According to GGA-PBEsol, the (1 1 0) tetragonal PdFeZr$_{2}$ surface in P4/mmm, no. 123 (6.8 Å slab) has a near-Fermi-level density of states (DOS, window half-width ≈ 0.2 eV) of 0.714 states/eV per atom, a spin polarisation near the Fermi level of -1.00 % and a maximum atom-resolved spin moment of 0.180 μB.
At the r²SCAN level, orthorhombic Sc$_{2}$SbSe in Pmmn, no. 59 shows a near-Fermi-level density of states (DOS, window half-width ≈ 0.2 eV) of 0.436 states/eV per atom.